DFT results

gallium monoarsenide (GaAs), complex of a beryllium atom occupying a gallium lattice site and a gallium vacancy, charge -1, Cs symmetry, local vibrational mode: the 3rd highest of 3 by PBEsol at r2SCAN's lattice (remark: the ground state's spin is unsure) → harmonic frequency calculated in the 64-atom host supercell with one k-point 451 cm^-1
HCOOH* dissociation to HCOO* + H* on PF₃/Rh(111) with 3.0 PF₃ species/nm², 1.01 nm² cell by harmonic transition-state theory on rev-vdW-DF2 (remark: this method missed its lab check on clean surfaces' barriers) → base-10 logarithm of the forward reaction rate constant in s⁻¹ at 200 °C 10.1, base-10 logarithm of the forward reaction rate constant in s⁻¹ at 300 °C 10.6, base-10 logarithm of the forward reaction rate constant in s⁻¹ at 400 °C 11.0, log10 of the reverse rate constant in s⁻¹ at 300 °C, per site at unit coverages 5.2
non-crystalline Y₂Si₂O₇, one Ar atom, at one cell's bottleneck, in a ring of 3 Y, 2 Si and 5 O atoms, centred 1.37 Å from the nearest atom of the undisturbed glass, closest contact Ar to O 2.49 Å by PBE0-D3(BJ) on r2SCAN+rVV10 geometries (remark: not checked against measurements; a learned potential made the glass; bonds of the glass change) → permeation energy barrier ΔE_perm (top of the easiest pathway through the glass, with the free gas as zero) 3.86 eV, diffusion energy barrier ΔE_diff (top of the easiest pathway through the glass, with the lowest-energy site as zero) 3.13 eV
indium gallium oxide (amorphous, 1 In per 2 Ga), O atom (neighbours Ga at 1.84 Å (which has 3 O), Ga at 1.93 Å (5 O), In at 2.10 Å (6 O); 4.67 Å from the defect) at an O vacancy holding one H (charge 0; as H on metal; the missing O was bonded to 1 In and 2 Ga; nearest metals Ga at 1.8 Å, In at 2.2 Å, Ga at 2.3 Å, Ga at 3.3 Å and Ga at 3.7 Å) by r2SCAN (remark: a learned potential made the glass; this form is never the stable one in HSE06) → s-projected atomic spin population (PAW sphere) 0.005 electrons, p contribution to the atom's net spin in its projector augmented-wave (PAW) sphere 0.073 electrons
I adsorbed on clean InP(110), coverage 2.7 nm⁻², removal of one surface atom as InI3(g), 1.47 nm² cell by RPBE//r2SCAN+rVV10 (remark: not checked against measurements; a rebuilt layer, which a real surface needn't reach; an upper bound) → energy of removal at the most favourable site found, using surface ligands where any are needed 2.74 eV
Ta2AlC [P63/mmc], K on Ta's site by PBEsol on r2SCAN geometries (remark: not checked against measurements) → dissolution energy of K with elemental bulk K and Ta as reference states 5.84 eV
S adsorbed on clean ZrN(100), coverage 4.8 nm⁻², reaction S(g) → S(surface), 0.84 nm² cell by RPBE//r2SCAN+rVV10 (remark: not checked against measurements; a rebuilt layer, which a real surface needn't reach) → mean ΔE_rxn from zero up to this coverage -4.17 eV
α-cristobalite SiO2(101) with 4.9 single silanols per nm², reaction O-SiH2(NHtBu)* + NH3 → O-SiH(NH2)(NHtBu)* + H2 (co-reactant's ligand exchange; following O-H* + SiH2(NHtBu)2 → O-SiH2(NHtBu)* + tBuNH2; the grafted Si is bonded to one O of the surface), 1.63 nm² cell by transition-state theory on RPBE//r2SCAN+rVV10 (remark: r2SCAN+rVV10 missed its lab check on barriers; a higher saddle may lie on the way) → common logarithm of the rate coefficient in s⁻¹ for reaction from the adsorbed state at T = 300 °C -3.2, common logarithm of the rate coefficient in s⁻¹ for reaction from the adsorbed state at T = 400 °C -1.2
monoclinic zirconium oxide [P2₁/c], nitrogen atom occupying an oxygen lattice site, on the O site with 3 Zr neighbours at a mean 2.09 Å, net spin 0 μB at charge +5 and 1 μB at charge +4 by HSE06 (remark: it has rearranged away from the named sites) → mass-weighted displacement ΔQ between charge states +5 and +4 2.29 amu^½ Å, peak atomic displacement for the +5/+4 charge-state pair 0.25 Å
monoclinic HfO2 [P21/c], Ba on Hf's site next to Ti on Hf's site, charge -1, spin 1/2, about C1 symmetry, nucleus: O with 3 Hf at 2.05 to 2.11 Å, 2.59 Å from the atom with the most spin by r2SCAN on HSE06 geometries (remark: this charge is never the stable one) → quadrupolar coupling constant χ of oxygen-17 -0.53 MHz, integrated spin magnetization in the atom's Voronoi volume 0.033 electrons
CH₃O on Ir(111) with 1.9 hfac nm⁻² preadsorbed, 1.61 nm² cell, hfac: hexafluoroacetylacetonate by rev-vdW-DF2 → adsorbate net charge from Bader charge analysis -0.34 e, work-function difference between the surface with and without the adsorbate -0.26 eV, highest harmonic vibrational frequency of the adsorbate 3047 cm^-1
zinc-blende SiGe [F-43m], Ni on Si's site, an ordered alloy, charge -1, spin 1/2, about Cs symmetry, nucleus: Ge with 4 Si at 2.40 Å, 6.1 Å from the atom with the most spin, mean of 2 alike by r2SCAN on HSE06 geometries (remark: not the lowest state that a search found; not HSE06's ground state; the isotropic part lacks core polarization) → a_iso(⁷³Ge) -9.21 MHz, anisotropic ⁷³Ge hyperfine coupling constant b (A∥ = a + 2b) -1.36 MHz
monoclinic gallia, strontium atom occupying a gallium lattice site, on the Ga site with 6 O neighbours at a mean 2.00 Å, net spin 1 μB at charge +2 and 2 μB at charge +1 by r2SCAN (remark: the same atoms are lower as another defect; the spin is unsure; may be a broken-symmetry spin state; one charge would lose its carrier to a band; the host also self-traps holes; such energies were too low in their lab check) → vertical optical ionization energy, hole to the valence band, initial charge state +2 0.47 eV
sinoite (disilicon dinitride oxide), complex of a boron atom occupying a silicon lattice site and a nitrogen-on-oxygen antisite, in its lowest form at each charge by r2SCAN (remark: the supercell may bias an open shell's anisotropy; not checked against measurements) → dE_f/dε_∥ ((001) biaxial strain, tension positive, charge state -1, EF = E_VBM) 26 meV/%, formation energy change per unit tensile strain under [100] uniaxial stress, q = -1, EF at the valence band maximum -6 meV/%
ZnSe (F-43m) with Br on 3.12% of the Se sites (6.9×10²⁰ cm⁻³), periodic array of neutral dopants, at the undoped r2SCAN lattice, no spin-orbit coupling by r2SCAN (remark: the same calculation in HSE06 missed its lab check; the sampled k-points may miss some valleys) → increase in the optical gap ΔEg,opt (undoped host, equal electron density in jellium) 1.274 eV, optical mass of the pristine host at the same free-electron density with compensating jellium 0.390 m_0, unscreened ωp of the jellium-compensated pristine host at equal electron concentration 1.56 eV
interstitial hydrogen in amorphous indium yttrium oxide (In:Y = 5:1), mean over sites by HSE06 (relaxed in HSE06) + transition-state theory with r2SCAN prefactors (remark: a learned potential made the glass; not checked against measurements; leaves out hops that are too fast for the theory, which lowers the mean) → base-10 logarithm of the transition-state-theory rate (per second) of the lowest-barrier proton migration step to another O, q = +1, 400 °C 8.1
gallium mononitride (GaN), complex of an oxygen atom occupying a nitrogen lattice site and a gallium vacancy, net spin 2 μB at charge 0 and 1 μB at charge -1 by r2SCAN (remark: the spin is unsure; such energies were too low in their lab check) → vertical optical emission energy, conduction band to defect, charge 0 before capture 1.02 eV, Franck-Condon photoionization energy for electron release from charge -1 1.75 eV, vertical emission energy for radiative capture of a hole by the defect in charge state -1 0.62 eV, vertical optical ionization energy, hole to the valence band, initial charge state 0 1.35 eV
non-crystalline GeO₂, reaction Ge-O + HBr → Ge-Br + H-O of one molecule with one Ge-O bond, at one 1.74 Å bond picked for a low product, with the attacked Ge bonded to 4 O, and the leaving O to 2 Ge at an angle of 136° to the bond, with the molecule beside it, before it reacts by r2SCAN+rVV10 (remark: a learned potential made the glass) → Ge–O distance (attacked atom to leaving atom) 1.74 Å, d(Ge–Br) between the attacked atom and the Br from the molecule 4.08 Å, distance of the transferred hydrogen atom from the molecule's bromine atom 1.43 Å, distance of the transferred hydrogen atom from the leaving oxygen atom 2.41 Å
a Ge dangling bond (backed by two Ge and one Si) with added NH2 near the interface of SiO2 on relaxed Si0.25Ge0.75(001), 0.5 Å into the Si0.25Ge0.75 from interface 2 by r2SCAN (remark: one site in one model; the site was built around H, so may be tight; a lower structure may be missing; not checked against measurements) → dissociation energy into the defect plus a free NH₂ radical (positive if bound), charge 0 conserved 2.98 eV, binding energy (positive if bound) relative to a free NH₂ radical, Fermi level at the VBM of Si₀.₂₅Ge₀.₇₅ 2.77 eV, binding energy relative to an isolated NH₂ radical (positive if bound), EF at the middle of the Si₀.₂₅Ge₀.₇₅ gap 2.54 eV, energy released on binding a free NH₂ radical, EF at the CBM of Si₀.₂₅Ge₀.₇₅ 2.30 eV
hydroxylated α-Al₂O₃(0001) surface with 15.3 bridging OH groups per nm², band of the rock of CH3 bonded to Al (mixed with the bend of OH bonded to two Al; the lower in wavenumber of 2 such; one mode per cell) at the reacting site after the step O-SiMe3* + AlMe3 → O-AlMe2* + SiMe4 (earlier: SiMe3(NMe2) binds at O-H and loses NMe2 as HNMe2), 1.4 nm² cell by r2SCAN+rVV10 (remark: such values missed their lab check in r2SCAN+rVV10; the product may have lower forms; less sure, as it couples to atoms that were held) → ω_harm 635 cm^-1
amorphous Hf2Si2O5N2, reaction Si-N + HCl → Si-Cl + H-N of one molecule with one Si-N bond, at one 1.7 Å bond picked for a low transition state, with the attacked Si bonded to 3 O and 1 N, and the leaving N to 2 Si and 2 Hf at angles of 88°, 121° and 142° to the bond by r2SCAN+rVV10 (remark: barely checked against measurements; a learned potential made the glass; probably about 0.2 eV too low, to judge by coupled cluster on molecules; the search is unsure in glasses with a metal; the highest of 2 saddles; includes the molecule's move from another atom, where it may react more easily; the attacked bond doesn't fully break) → ΔE‡ relative to the molecule's lowest minimum beside the bond 0.55 eV
Pt_Mo in free-standing monolayer 2H-MoS₂ by r2SCAN+rVV10 (remark: such values missed their lab check) → charge-state transition level (+/0) referenced to the VBM 0.33 eV
bulk BAs (F-43m) in which Mg substitutes for 6.25% of the B (N_Mg = 2.3×10²¹ cm⁻³), periodic array of neutral dopants, at the undoped r2SCAN lattice, no spin-orbit coupling by HSE06 on r2SCAN geometries (remark: this method missed its lab check) → calculated carrier-induced bandgap shift at matched hole density (undoped host, uniform neutralising background) -0.035 eV, optical effective mass of the undoped host with the same number of holes in a jellium background 0.374 m_0, unscreened free-carrier plasma energy of the dopant-free host under p-type jellium doping to the same carrier concentration 2.90 eV
elemental ruthenium (Ru) [P6₃/mmc], ordered alloy formed by replacing 1 out of every 16 Ru atoms with P, neutral Ru15P cell of symmetry Pm, in tension along [0001], other stresses relaxed by RPBE (remark: the cell distorts with no load, and only one orientation of that was followed) → tensile stress (true) at 1% extension 3.75 GPa, tensile stress (true) at 2.5% extension 9.15 GPa, tensile stress (true) at 5% extension 17.4 GPa, tensile stress (true) at 7.5% extension 23.9 GPa, tensile stress (true) at 8.8% extension 26.2 GPa, tensile stress (true) at 10% extension 27.7 GPa